According to HSE, boron-site strontium in zinc-blende boron nitride (remark: not converged with the cell's size; not checked against measurements) has a ZPL energy for electron capture by the 0 charge state of 3.83 eV, a lattice relaxation energy for electron capture by the 0 charge state of 0.74 eV, an average phonon energy ⟨ħω⟩ for electron trapping at a defect of charge 0 of 94 meV, a lower bound on the Huang–Rhys factor S for electron capture in charge state 0 of 7.8, a classical barrier for electron capture by multiphonon emission at a center of charge 0 of 3.25 eV and a PL band maximum ħω_max for radiative capture of a CBM electron in charge state 0 of 3.10 eV.